{"formula": "α-quartz silicon dioxide", "case": "point defect Tc_Si, charge 0, spin 1/2, about C2 symmetry, nucleus: O with 2 Si at 1.61 Å, 3.95 Å from the atom with the most spin, mean of 2 alike", "xc": "PBEsol on HSE06 geometries", "remark": "the ground state is unsure", "isotropic ¹⁷O hyperfine coupling a [MHz]": -0.55, "axial ¹⁷O hyperfine coupling b (A∥ = a + 2b) [MHz]": -0.40, "quadrupole coupling eQVzz/h of ¹⁷O [MHz]": -5.10, "net spin on the atom (in its Voronoi cell) [electrons]": 0.002}
{"formula": "Ga-Zn-O in the amorphous phase (Ga:Zn at. ratio 5:1)", "case": "Ga atom (bonded to 4 O at 1.84 to 1.87 Å), defect-free, quenched sample 8", "xc": "r2SCAN meta-GGA", "remark": "such values missed their lab check; a learned potential made the glass", "quadrupole coupling C_Q of ⁷¹Ga [MHz]": 16.2, "field-gradient asymmetry η": 0.35}
{"formula": "SiMe3(NMe2) adsorbed on bare 4H-SiC(11-20)", "case": "coverage 0.93 per nm², reacted: split into SiC4H12N (on C and Si) and CH3 (on Si), 1 Si-C bond opened", "xc": "HSE06-D3//r²SCAN+rVV10", "remark": "the same calculation in r2SCAN+rVV10 missed its lab check; other products may be lower", "reactive adsorption energy from the gas (negative if exothermic) [eV]": -4.63}
{"formula": "Rh in place of one Pd atom 2.3 Å below the Pd(111) surface", "xc": "rev-vdW-DF2", "height of Rh above the clean surface's top atoms [Å]": -2.27, "displacement of Rh from the lattice site [Å]": 0.01, "distance from Rh to the nearest Pd [Å]": 2.73, "Bader charge of Rh [e]": 0.14, "largest displacement of a host atom [Å]": 0.03}